First-principles data

* Li<sub>5</sub>Ga<sub>2</sub>Al<sub>2</sub>(01-12) (P-3m1, No. 164): DFT-PBEsol surface energy 0.90 J/m²
* AlGe<sub>2</sub>Si<sub>2</sub>As (Pmn2<sub>1</sub>, No. 31): r2SCAN+rVV10 volume 21.7 Å³ per atom
* Co<sub>13</sub>Ga<sub>3</sub> (Amm2, No. 38): DFT-PBEsol mean spin polarisation of a current that phonons alone scatter 92 %, largest spin polarisation along any direction of a current that phonons alone scatter 93 %, size of the mean spin polarisation of a current that phonons alone scatter 92 %, phonon-limited resistivity at 300 K along the best direction 8.20 μΩ cm
* TaReMnB2 (P4/mbm): DFT-r2SCAN root-mean-square Fermi velocity 2.92 10⁵ m/s, plasma frequency along a 2.83 eV, plasma frequency along b 2.83 eV, plasma frequency along c 1.72 eV